[RPBE//rev-vdW-DF2] the reaction H2* → 2 H* on Rh(111) precovered with 1.3 acac per nm², 1.57 nm² cell, acac: acetylacetonate (remark: not checked against measurements; it may split as it lands): reaction energy (each species adsorbed separately) = -0.53 eV
[LAK on r2SCAN geometries] amorphous In-Ga-Zn oxide (In:Ga:Zn = 3:1:2), O atom (bonded to 1 In, 1 Ga and 1 Zn at 1.86 to 2.18 Å), defect-free, quenched sample 6 (remark: such values missed their lab check; a learned potential made the glass): quadrupole coupling C_Q of ¹⁷O = 3.32 MHz
[DFT-LDA] tetragonal (P42/nmc) Hf0.5Zr0.5O2 with Al on 6.25% of the cation sites and compensating vacancies on 1.56% of the O sites, clamped to the polar phase's (111) plane at +2% biaxial strain, in its own lowest orientation, one quasi-random Hf15Zr15Al2O63 cell (remark: not checked against measurements; the tetragonal cell is distorted, and is tetragonal only on average): mean optical permittivity = 5.19
[r2SCAN-D4//ωB97X-D3(BJ)] the gas-phase ion-pair formation e⁻ + ZnMe(SiH3) → Zn(SiH3)⁺ + CH3⁻ + e⁻ (remark: not checked against measurements): thermochemical threshold energy at 0 K = 9.99 eV
[ωB97M-V//r2SCAN+rVV10] SiOCH, modeled as methylated amorphous SiO2 with 2.8 Si-CH3 and 1.4 OH per nm², HfCl4 adsorbed on a full inhibitor layer of acetic acid (bound by AcOH + OH* → C2H3O2* + H2O; 0.7 per nm²), 1.45 nm² cell (remark: not checked against measurements; one patch of a glass that a learned potential made; the slab may have a lower form): molecular adsorption energy (negative if bound) = -1.06 eV
[HSE] Si2N2O (Cmc21), Mn on Si's site, in its lowest form at each charge (remark: the supercell may bias an open shell's anisotropy; not checked against measurements): lowest principal value of the elastic dipole (positive if it expands the crystal) (charge -2, Fermi level at the valence band top) = 9.9 eV, middle principal value of the elastic dipole (positive if it expands the crystal) (charge -2, Fermi level at the valence band top) = 15.3 eV, highest principal value of the elastic dipole (positive if it expands the crystal) (charge -2, Fermi level at the valence band top) = 20.9 eV
[optB88-vdW//rev-vdW-DF2] dissociation of adsorbed CH3CHO into adsorbed CH3CO and an adsorbed H atom on Ni-terminated δ-Ni2Si(100) (axes b < a < c) (remark: the same calculation in rev-vdW-DF2 missed its lab check): activation barrier from the adsorbed reactant = 0.26 eV, energy of the transition state relative to the gas-phase reactant = -0.71 eV
[PBEsol + transition-state theory with r2SCAN vibrations] titanium disilicide (TiSi2) (No. 70), 0.2 at.% excess Si, with a the shortest axis and c the longest (remark: the same calculation in r2SCAN missed its lab check on diffusion in compounds; leaves out a mechanism that could be faster; a lower path may exist): Arrhenius activation energy at 300 °C of the net-transport (not tracer) diffusivity of Ti (along b) = 4.48 eV, log10 of the net-transport (not tracer) diffusivity of Ti in cm²/s at 100 °C (along b) = -62.6, log10 of the net-transport (not tracer) diffusivity of Ti in cm²/s at 300 °C (along b) = -41.4, log10 of the net-transport (not tracer) diffusivity of Ti in cm²/s at 400 °C (along b) = -35.6
[PBE0-D3(BJ)//ωB97X-D3(BJ)] electron-attachment-induced cleavage of vapor-phase SeO2 into neutral SeO and the atomic oxygen anion (remark: not checked against measurements): thermochemical threshold energy at 0 K = 2.53 eV
[ωB97M(2)//PBE0-D3(BJ)] gas-phase reaction In(NEt2)3 → InH(NEt2)2 + EtN=CHMe (remark: not checked against measurements): activation enthalpy at 298 K (one step) = 146.3 kJ/mol
[GGA-PBEsol] wurtzite Al0.75Sc0.25N alloyed with Ga at 16.7% of the cation sites, stress-free, one quasi-random Al28Sc12Ga8N48 cell: static permittivity perpendicular to c (at fixed strain) = 9.90, static permittivity along c (at fixed strain) = 12.75
[LAK on r2SCAN geometries] P63mc 4H-SiC with 1.56% substitution of C by Ga (7.6×10²⁰ cm⁻³), periodic array of neutral dopants, site beside 4 Si (hexagonal), at the undoped r2SCAN lattice, site symmetry 3m, no spin-orbit coupling (remark: not checked against measurements; another form is close in energy, and other methods may prefer it): calculated mean energy of the minority-spin Ga p level in the gap (above the valence band edge) = 1.20 eV, calculated bottom of the minority-spin Ga p level in the gap (above the valence band edge) = 0.87 eV, calculated top of the minority-spin Ga p level in the gap (above the valence band edge) = 1.55 eV, filling of the minority-spin Ga p level in the gap = 67 %, share on Ga of the minority-spin Ga p level in the gap = 30 %
[r2SCAN+rVV10] one Ga atom on free-standing monolayer h-BN with a four-atom hole (one N and its three neighbours) whose 6 rim atoms each carry one H, where it lands (remark: this method missed its lab check): distance from the sheet's mid-plane = 2.57 Å
[ωB97M-V//ωB97X-D3(BJ)] gaseous MnO, name: manganese monoxide (remark: not checked against measurements): vertical electron affinity = 1.44 eV, adiabatic electron affinity = 1.48 eV, anion vertical detachment energy = 1.51 eV
[r²SCAN] B2 YAu (No. 221): lattice constant a = 3.586 Å; vs experimental value: a = 3.559 Å (CsCl type, 298 K)
[optB88-vdW//rev-vdW-DF2] cyclo[CH2CH2CH2CH2CH2CH2CH2CH2]* on Cu(111) (remark: the same calculation in rev-vdW-DF2 missed its lab check): adsorption energy (negative if bound) = -0.78 eV, formation energy (against CH4(g) and H2(g)) = 4.68 eV
[PBEsol ΔSCF on HSE06 geometries] a-HfO2/a-In3GaZn2O8 stack, In atom (bonded to 5 O at 2.06 to 2.20 Å; 2.6 Å from the defect's centre; 3.2 Å into the amorphous In3GaZn2O8 from the interface) at N on O's site with added H (charge +3; spin moment 1 μB; 1.8 Å into the amorphous In3GaZn2O8 from the interface) in a stack (remark: atoms' shifts narrowly missed their lab check; one small model of the interface; the mean of any spin-split line; includes a wider rearrangement of the stack; atoms move off their sites; a lower structure may be missing): core-level In 3d binding-energy shift (relative to the same atom without the defect) = 0.66 eV
[transition-state theory on rev-vdW-DF2//r2SCAN+rVV10] TiN(111), with a full layer of NH in the places of the next N, reaction N-H* + TiCl4 → N-TiCl3* + HCl (first ligand exchange), 0.93 nm² cell (remark: r2SCAN+rVV10 missed its lab check on barriers; a higher saddle may lie on the way; a lower path may exist): log10 of the rate of crossing the barrier in s⁻¹ (from the gas at 1 Torr, per free site, 200 °C) = 3.1, log10 of the rate of crossing the barrier in s⁻¹ (from the gas at 1 Torr, per free site, 300 °C) = 2.7, log10 of the rate of crossing the barrier in s⁻¹ (from the gas at 1 Torr, per free site, 400 °C) = 2.5, log10 of the rate constant of crossing the barrier in s⁻¹ (from the adsorbed state, 100 °C) = 2.8, log10 of the rate constant of crossing the barrier in s⁻¹ (from the adsorbed state, 200 °C) = 4.5, log10 of the rate constant of crossing the barrier in s⁻¹ (from the adsorbed state, 300 °C) = 5.7
[rev-vdW-DF2] Co(CH3N(CH2)CH2CH2N(CH3)CH3) adsorbed on Co/Si-terminated CoSi(100): net Bader charge on the adsorbate = -0.08 e, work function change on adsorption (one adsorbate per 1.17 nm²) = -1.63 eV, highest harmonic wavenumber of the adsorbate = 3028 cm-1
[GGA-PBEsol] nonpolar Pbcn phase of HfO2 with 3.12% cation-site La and 1.56% anion-site F substitution, stress-free, one quasi-random Hf31LaO63F cell (remark: not checked against measurements): shortest edge of the pseudocubic cell = 4.932 Å, middle edge of the pseudocubic cell = 5.214 Å, longest edge of the pseudocubic cell = 5.723 Å
[HSE06 on r2SCAN geometries] amorphous InGaZnO4 of low density (5.53 g/cm³), O atom (bonded to 2 In and 1 Zn; 3.09 Å from the defect) at an O vacancy holding one H (charge +1; as H on metal; the missing O was bonded to 4 In; nearest metals In at 2.2 Å, In at 2.3 Å, In at 2.5 Å, In at 2.5 Å and Ga at 3.5 Å) (remark: such values missed their lab check; a learned potential made the glass): quadrupole coupling C_Q of ¹⁷O = 5.58 MHz
[r2SCAN+rVV10] wurtzite AlN alloyed with In at 16.7% of the cation sites, (0001) film at -2% biaxial strain, one quasi-random Al40In8N48 cell: density = 4.279 g/cm³, effective polar phonon frequency (perpendicular to c) = 661 cm-1, effective polar phonon frequency (along c) = 610 cm-1
[LC-ωPBE-D3(BJ)/SMD//B3LYP-D4] aqueous cleavage of the Si-O bond of Si(CH2NH2)(OH)2-OSiH3 (a cluster model of a low-k film or a silane's monolayer) by HF2⁻, 3 further explicit waters, etchant at 1 mol/L, associative path (remark: this method missed its lab check): Gibbs energy barrier at 25 °C (largest rise from the reactants or any minimum reached first) = 50.0 kJ/mol, log10 of the Eyring rate per bond in s⁻¹ (25 °C, 1 mol/L of etchant) = 4.0
[HSE06+rVV10 on r2SCAN+rVV10 geometries] one cobalt atom on free-standing monolayer 1H-MoTe2 with one molybdenum vacancy, where it lands, in a periodic sheet of 62 atoms: highest filled level relative to the vacuum (on the atom's side) = -5.03 eV, lowest empty level relative to the vacuum (on the atom's side) = -4.30 eV
[HSE] PZT 50/50 (Pb2ZrTiO6) (No. 160), point defect Al_i (remark: a lower state may be missing; a charge may not be stable; this method missed its lab check on levels): emission width at 300 K (hole capture at charge +2) = 0.68 eV
[PBE0-D3(BJ)//ωB97X-D3(BJ)] gas-phase dissociative electron attachment e⁻ + AlMe2(acac) → AlMe(acac)⁻ + CH3, acac: acetylacetonato (remark: not checked against measurements; a ground state's spin is unsure): thermochemical threshold energy at 0 K = 2.78 eV
[HSE] 4H-silicon carbide (No. 186), Ti_Si-V_Si complex, 4H polytype, charge -3, spin 1/2, on the hexagonal site of Si and the quasi-cubic site of Si, about C1 symmetry, nucleus: C with 3 Si at 1.80 to 1.82 Å, 3.37 Å from the atom with the most spin (remark: rough, as it's sensitive to the k-mesh): principal ¹³C hyperfine value (smallest in size) = 8.74 MHz, principal ¹³C hyperfine value (middle in size) = 8.80 MHz, principal ¹³C hyperfine value (largest in size) = 26.1 MHz, core-polarization part of the isotropic ¹³C hyperfine coupling = -6.23 MHz
[r2SCAN+rVV10] wurtzite Al0.67Sc0.33N alloyed with La at 16.7% of the cation sites, stress-free, one quasi-random Al24Sc16La8N48 cell (remark: this method missed its lab check): electromechanical coupling kt² = 13.0 %
[B2GP-PLYP-D3(BJ)//ωB97X-D3(BJ)] dissociative electron ionisation of isolated CoH2Cl to CoH2⁺ + Cl + 2e⁻ (cation rearranged) (remark: not checked against measurements; a ground state's spin is unsure; a species has a lower, rearranged form): thermochemical threshold energy at 0 K = 9.55 eV
[rev-vdW-DF2] Sb in place of one Al atom 2.5 Å below the Al/Sc-terminated Al3Sc(111) surface (remark: this method missed its lab check on pure metals): substitution energy (Sb taken from gaseous SbH3 minus 3/2 H2, Al returned to solid Al) = -1.29 eV, segregation energy (from the like site 4.9 Å deep, negative if this site is favored) = -0.28 eV
[GGA-PBEsol] Pca21-phase HfO2 doped with 12.5% Al and 6.25% Ti (cation-site basis) and containing 3.12% compensating O vacancies (O-site basis), stress-free, one quasi-random Hf26Al4Ti2O62 cell, single domain, axis 1 the long one and 3 along the polarization as counted from fluorite (remark: not checked against measurements; the polar phase is strongly distorted; uncertain, as one strain is very soft): piezoelectric constant d33 = -5.7 pm/V, piezoelectric constant d31 = -5.5 pm/V, piezoelectric constant d32 = -1.6 pm/V, piezoelectric constant d15 = -8.6 pm/V, piezoelectric constant d24 = 9.5 pm/V
[HSE06 on r2SCAN geometries] amorphous oxide of In and Zn in the atomic ratio 1:5, O atom (neighbours Zn at 1.93 Å (which has 4 O), Zn at 2.00 Å (4 O), In at 2.10 Å (5 O), Zn at 2.16 Å (5 O); 2.53 Å from the defect) at an O vacancy (charge +2; the missing O was bonded to 3 In and 2 Zn; nearest metals In at 2.5 Å, In at 2.5 Å, Zn at 2.5 Å, In at 2.6 Å and Zn at 2.7 Å) (remark: such values missed their lab check; a learned potential made the glass): quadrupole coupling C_Q of ¹⁷O = 3.02 MHz, field-gradient asymmetry η = 0.53